Computed values

Formula & Space group & System & measured & Theory & Remark & Result \\
\hline
infinite-layer SrCuO$_2$ & - & - & SrCuO2 (Cmcm): density = 5.32 g/cm³ (single crystal, X-ray density) & r2SCAN+U & - & crystal density 5.76 g/cc; ΔE vs. competing phases 11 meV/atom \\
monoclinic SbTe$_5$(111) slab & P2/m & - & - & r2SCAN+rVV10 & - & vacuum work function 4.64 eV \\
Al2Te3 & Cc & - & Al2Te3 (hexagonal, P63mc): band gap = 2.3 eV & HSE06 & - & calculated minimum direct energy gap 2.28 eV \\
hexagonal NaCd$_2$ & P6/mmm & - & - & r2SCAN+rVV10 & - & mean atomic volume 23.1 Å3/atom \\
orthorhombic tetraindium triselenide & Pnnm & - & - & HSE06 & - & minimum vertical separation between the two lowest conduction bands near the CBM (HSE06, up to 5 eV) 0.16 eV \\
monoclinic BaCaFeN$_2$ & C2/m & - & - & r2SCAN & - & largest site-resolved magnetic moment 2.49 Bohr magnetons; magnetization 0.00 T; ferromagnetic stabilization energy relative to the lowest competing magnetic order -344 meV per magnetic atom \\
Aurivillius-phase barium bismuth tantalate & I4/mmm & - & - & DD-r2SCANH with spin-orbit coupling & - & calculated bandgap 3.69 eV \\
tetragonal ErBi$_2$O$_4$I(001) slab & P4/mmm & - & - & r2SCAN+rVV10 & 4f levels left out & ionization potential (IP) 6.76 eV \\
trigonal In$_2$TiF$_6$ & P$\bar{3}$m1 & - & - & HSE06+D3 & - & net magnetization 0.00 Bohr magnetons per atom \\
tetragonal AgIn$_2$SbTe$_2$ & I$\bar{4}$m2 & - & - & HSE06+D3 & - & formation energy per atom -0.23 eV atom⁻¹ \\
orthorhombic RbAgHfSe$_3$ & Cmcm & carriers: holes, per-atom: 0.1 & - & r2SCAN & - & r2SCAN-calculated critical temperature for superconductivity at a hole doping level of 0.1 per atom 0.7 K; r2SCAN superconducting transition temperature from anisotropic theory with 0.1 holes per atom 1.2 K; e-ph coupling parameter for 0.1 doped holes per atom using the r²SCAN functional 0.48; r2SCAN ω$_{ln}$ for hole doping of 0.1 per atom 7.1 meV \\
orthorhombic LaZn$_3$As$_3$ & Pnma & - & - & phonons at Γ and the response to a field (r2SCAN) & - & AMSET input static dielectric constant ε$_0$ 30.7; effective polar optical phonon energy 21 meV \\
Na2Au3Sn5 & Cmc21 & - & - & r2SCAN & - & formation energy per atom -0.25 eV atom⁻¹ \\
tetragonal RbNaTe & P4/nmm & - & - & strained cells' stresses (r2SCAN+rVV10) & - & longitudinal modulus C$_L$ as entered in AMSET 31 GPa \\
monoclinic SrWN$_3$ & P2$_1$/c & - & - & r2SCAN+rVV10 & - & mean atomic volume 14.6 Å3/atom \\
trigonal InSiS$_3$ & P$\bar{3}$1m & - & - & strained cells' stresses (r2SCAN) & - & longitudinal modulus C$_L$ as entered in AMSET 45 GPa \\